DFT results

r²SCAN+rVV10//rev-vdW-DF2 run on SiH₃CH₃* dissociation into SiH₂CH₃* and H* on Si-terminated NiSi₂(111) with 9.5 preadsorbed Cl atoms per nm², supercell area of 1.15 nm² (remark: the same calculation in rev-vdW-DF2 missed its lab check on clean surfaces' barriers; the surface itself rearranges; the layer rearranges into a higher form than its reference, and a lower one may exist) finished: activation barrier relative to the adsorbed reactant = 1.78 eV, activation barrier for the back reaction starting from separately adsorbed products = 1.18 eV, Ea,app (from the gas-phase reactant) = 1.54 eV